ωB97M-V//r2SCAN+rVV10 run on bare anatase TiO2(101), etch step *OH + *OH → *O + H2O(g) (H2O forming from OH and a neighbouring OH; once the site has reacted with 2 HF), 1.16 nm² cell (remark: not checked against measurements; the initial surface may have a lower form) finished: activation barrier = 0.82 eV, reverse barrier (from the adsorbed products) = 0.42 eV
r2SCAN+rVV10 run on Si(100)-(2×1), with one F on each dimer atom, etch step (*Si)2(*SiF)GeF + HF(g) → (*Si)2GeF2 + *SiHF (HF breaking the Ge-Si dimer bond; Ge in place of the reacting Si atom), 1.18 nm² cell (remark: this method missed its lab check on barriers) finished: activation barrier (from the adsorbed state) = 1.63 eV, transition-state energy (relative to the separated reactants) = 1.15 eV, reverse barrier = 1.96 eV
rev-vdW-DF2//r2SCAN+rVV10 run on fluorinated monoclinic HfO2(-111), with 18.3 F per nm², ligand transfer F* + Al(CH3)3 → CH3* + AlF(CH3)2, which hands CH3 to a top Hf atom (originally bonded to 5 F and 3 O), 1.31 nm² cell (remark: r2SCAN+rVV10 missed its lab check on barriers; a higher saddle may lie on the way; the starting site has a lower form; the surface is metastable, as it has a lower form) finished: activation barrier (from the adsorbed state) = 0.35 eV, transition-state energy (relative to the separated reactants) = -0.26 eV, reverse barrier (from the adsorbed products) = 0.93 eV, overall barrier (largest rise from any state to a later one, desorption included) = 1.41 eV
HSE06-D3(BJ)//r2SCAN+rVV10 with a ωB97M-V cluster correction run on α-quartz SiO2(0001) with 9.7 F per nm², etch step (*O)SiF3 + HF(g) + HF(g) → *OH + HF(g) + SiF4(g) (HF breaking the last Si-O back bond, with a second HF as the proton's relay; once the site has reacted with 1 HF), 1.44 nm² cell (remark: r2SCAN+rVV10 missed its lab check on barriers; a higher saddle may lie on the way; a lower adsorbed state, with the proton already passed, may exist; the saddle covers only a later part of the step) finished: activation barrier (from the adsorbed state) = 1.38 eV
ωB97M-V//r2SCAN+rVV10 with a CCSD(T) cluster correction run on H-covered Si0.75Ge0.25(001)-2×1, strained to the lattice of Si (−1.0%), reaction SiH4(g) + H* → SiH3* + H2(g) (exchange with a surface group; the molecule's Si atom gives one of its own H atoms to the leaving group, and takes the surface's) at a surface Si atom, 2.36 nm² cell (remark: not checked against measurements; one random arrangement of the alloy) finished: activation barrier (from the adsorbed state) = 2.56 eV, transition-state energy (relative to the separated reactants) = 2.30 eV, reverse barrier (from the adsorbed products) = 2.48 eV, overall barrier (largest rise from any state to a later one, desorption included) = 2.56 eV
r2SCAN+rVV10 run on Si0.5Ge0.5(100)-(2×1) with its dimer atoms each bearing one F, etch step (*Si)2GeF2 + HF(g) → (*Si)GeF3 + *SiH (HF breaking the Ge-Si back bond; once the site has reacted with 1 F2), one Ge at the site coordinated before the step to F at 1.72 and 1.77 Å and Si at 2.39 and 2.40 Å, 1.22 nm² simulation cell (remark: this method missed its lab check on barriers; one random arrangement of the alloy) finished: activation barrier (from the adsorbed state) = 1.90 eV, transition-state energy (relative to the separated reactants) = 1.35 eV, reverse barrier = 1.67 eV
HSE06-D3(BJ)//r2SCAN+rVV10 run on (110)-oriented germanium in which every top surface atom carries one H atom, etch step (*Ge)(*GeH)2GeH + MeOH(g) → (*Ge)(*GeH)2Ge(OCH3) + H2(g) (MeOH replacing H), 1.36 nm² supercell (remark: r2SCAN+rVV10 missed its lab check on barriers) finished: activation barrier (from the adsorbed state) = 1.81 eV, transition-state energy (relative to the separated reactants) = 1.60 eV, reverse barrier (from the adsorbed products) = 1.68 eV, overall barrier (largest rise from any state to a later one, desorption included) = 1.81 eV
optB88-vdW//r2SCAN+rVV10 run on amorphous RuO2 film on Ru(0001) bearing 3.8 OH/nm² (model of the native oxide on Ru), reaction O-H* + Hf(NMe2)4 → O-Hf(NMe2)3* + HNMe2 (Hf(NMe2)4 = tetrakis(dimethylamido)hafnium), 1.57 nm² surface unit cell (remark: r2SCAN+rVV10 missed its lab check on barriers; a structure isn't fully relaxed; includes a change of the surface's moments; includes a rearrangement of the surface; its electronic state is in doubt; one patch of a glass that a learned potential made) finished: activation barrier (from the adsorbed state) = 0.17 eV
ωB97M-V//r2SCAN+rVV10 run on β-Si3N4(0001) terminated with 6.0 NH2 and 6.0 NH groups per nm², reaction N-AlMe(OiPr)* + NH3 → N-Al(NH2)(OiPr)* + CH4 (co-reactant's ligand exchange; following N-H* + AlMe2(OiPr) → N-AlMe(OiPr)* + CH4; the grafted Al is bonded to one N and two NH2 of the surface), surface cell area 1.50 nm² (remark: r2SCAN+rVV10 missed its lab check on barriers; a lower path may exist) finished: activation barrier (from the adsorbed state) = 1.38 eV, transition-state energy (relative to the separated reactants) = 1.03 eV, reverse barrier (from an intermediate) = 2.06 eV, overall barrier (largest rise from any state to a later one, desorption included) = 1.38 eV
r2SCAN+rVV10 run on amorphous Al2O3 film surface with an areal OH density of 7.2/nm², reaction O-H* + HfCpCl3 → O-Hf(C5H5)Cl2* + HCl (HfCpCl3 = trichloro(cyclopentadienyl)hafnium), 1.11 nm² surface unit cell (remark: this method missed its lab check on barriers; a higher saddle may lie on the way; a lower path may exist; includes a surface proton's move; one patch of a glass that a learned potential made; other bonds change too; the slab has a lower form) finished: activation barrier (from the adsorbed state) = 0.95 eV
rev-vdW-DF2//r2SCAN+rVV10 run on bare copper(111), reaction pyridine → C5H4N* + H* (by C-H scission), 0.88 nm² surface unit cell (remark: r2SCAN+rVV10 missed its lab check on barriers) finished: activation barrier (from the adsorbed state) = 1.16 eV, transition-state energy (relative to the separated reactants) = 0.39 eV
rev-vdW-DF2//r2SCAN+rVV10 run on α-AlF3(01-12) at its fivefold-coordinated site, ligand transfer F* + Si(CH3)4 → CH3* + SiF(CH3)3, which hands CH3 to a top Al atom (originally bonded to 5 F), surface unit cell of 1.92 nm² (remark: r2SCAN+rVV10 missed its lab check on barriers) finished: activation barrier (from the adsorbed state) = 1.18 eV, transition-state energy (relative to the separated reactants) = 0.44 eV, reverse barrier (from the adsorbed products) = 0.84 eV, overall barrier (largest rise from any state to a later one, desorption included) = 1.88 eV
optB88-vdW//r2SCAN+rVV10 run on TiN(100) (clean surface), reaction Mo(PhEt)2 → Mo(PhEt)* + PhEt* (Mo(PhEt)2 = bis(ethylbenzene)molybdenum) at a full inhibitor layer of 3-hexyne (bound by hexyne → C6H9* + ½ H2; 2.8 per nm²), less one molecule per cell,, 1.78 nm² surface unit cell (remark: not checked against measurements; from a constrained structure, not a true saddle; the inhibitors move aside, over an unknown barrier) finished: activation barrier (from the adsorbed state) = 1.75 eV